DFT results

crystal	case	functional	remark	electric quadrupole coupling constant C_Q of the O-17 nucleus [MHz]	EFG asymmetry parameter η
gallium zinc oxide (amorphous, 5 Ga per 1 Zn)	O atom (bonded to 1 Ga and 2 Zn; 3.30 Å from the defect) at interstitial H (charge -1; as a hydroxyl; nearest metals Ga at 2.5 Å, Ga at 2.5 Å, Ga at 2.5 Å, Zn at 2.6 Å and Ga at 3.2 Å)	r2SCAN	such values missed their lab check; a learned potential made the glass; metals trap two of the electrons	5.35	0.69
gallium zinc oxide (amorphous, 2 Ga per 1 Zn)	O atom (bonded to 3 Ga at 1.83 to 1.96 Å), defect-free, quenched sample 6	r2SCAN	such values missed their lab check; a learned potential made the glass	5.51	0.21